Calculated properties

single Ru adatom on fcc Co(111)
functional: RPBE
remark: the same calculation in r2SCAN+rVV10 missed its lab check on metal adatoms
E_ads (vs. isolated atom, negative = bound): -4.281 eV

TiRu (#221), H bound to the Ru vacancy, H adjacent to 1 Ru and 4 Ti
functional: RPBE on rescaled r2SCAN geometries
remark: not checked against measurements
binding energy E_b between the vacancy and the H interstitial (zero-point vibrations omitted, positive if binding is favourable): 0.86 eV
H–vacancy binding energy (relative to interstitial H, positive for attraction, with r2SCAN ZPE correction): 0.89 eV

one Mg atom on unsupported perfect graphene
functional: HSE06+rVV10 on r2SCAN+rVV10 geometries
remark: not checked against measurements
through-plane migration barrier across the sheet from the landing site: 10.87 eV

Bi3Sr (#221), r2SCAN-optimized geometry
functional: HSE06 + Boltzmann transport with a constant mean free path
remark: the same calculation in r2SCAN missed its lab check; without dispersion, so weakly bound layers or chains may lie too far apart
ordinary R_H at 295 K (low-field limit, negative if electron-like): 1.33 ×10⁻¹⁰ m³/C

a-InGaZnO (In:Ga:Zn = 1:1:2), O atom (bonded to 1 In, 1 Ga and 2 Zn; to 1 Ga and 3 Zn without the defect; 3.12 Å from the defect) at an O vacancy holding one H (charge -1; as H on metal; the missing O was bonded to 2 In and 2 Zn; nearest metals Zn at 1.6 Å, In at 1.9 Å, Zn at 2.3 Å, In at 2.8 Å and Zn at 3.5 Å)
functional: LAK on r2SCAN geometries
remark: such values missed their lab check; a learned potential made the glass; metals trap two of the electrons, and in HSE06 such forms are almost never as stable as charge +1
¹⁷O quadrupolar coupling constant C_Q: 2.38 MHz

initially bare cubic TaN(100), after replacing 2.6 N per nm² by O, reaction N(surface) + 1/2 O2(g) → O(surface) + 1/2 N2(g), simulation cell with a 0.77 nm² cross-section parallel to the surface
functional: rev-vdW-DF2//r2SCAN+rVV10
remark: not checked against measurements; a rebuilt layer, which a real surface needn't reach; r2SCAN+rVV10's magnetism here may be an artefact; the starting surface has a lower form
average reaction energy from zero to this coverage: -2.56 eV

metathesis reaction MoO2Br2 + Al(CH3)2Cl → MoO2BrCl + Al(CH3)2Br in the gas phase
functional: collision-limit rate theory on r2SCAN-D4//ωB97X-D3(BJ)
remark: not checked against measurements; no saddle was found, and the real rate may be far lower
log10 of an upper bound on the high-pressure-limit rate coefficient in cm³ molecule⁻¹ s⁻¹ at 100 °C: -10.2
log10 of an upper bound on the high-pressure-limit rate coefficient in cm³ molecule⁻¹ s⁻¹ at 200 °C: -10.0
log10 of an upper bound on the high-pressure-limit rate coefficient in cm³ molecule⁻¹ s⁻¹ at 300 °C: -9.9
log10 of an upper bound on the high-pressure-limit rate coefficient in cm³ molecule⁻¹ s⁻¹ at 400 °C: -9.8

a-InGaZnO (In:Ga:Zn = 4:2:3), In atom (bonded to 6 O; to 5 O without the defect; 4.00 Å from the defect) at an O vacancy holding two H (charge 0; as two H on metals; the missing O was bonded to 3 In; nearest metals In at 2.0 Å, In at 2.2 Å, In at 2.3 Å, Ga at 3.0 Å and Zn at 3.1 Å)
functional: r2SCAN
remark: not checked against measurements; a learned potential made the glass; with the core hole its sign may differ
In 1s binding energy shift without final-state effects, relative to the In average in the defect-free film: 0.23 eV
defect-induced initial-state shift in the In 1s binding energy of the same atom: -0.03 eV